| Crystal | Space group | Functional | Remark | κe (Wiedemann–Franz, 300 K) [W m-1 K-1] | Mean sound velocity (Debye average) [km s⁻¹] | Longitudinal sound velocity along the fastest direction [km s⁻¹] | min. single-crystal sound speed (all directions) [km s⁻¹] | Polycrystalline acoustic impedance [MRayl] | Cahill's glass limit of the phonon thermal conductivity at 300 K [W m-1 K-1] |
|---|---|---|---|---|---|---|---|---|---|
| rock-salt ZrN | Fm-3m | r2SCAN | metallic, and in good metals electrons carry most of the heat | 50.00 | 5.13 | 8.75 | 4.16 | 58.6 | 1.39 |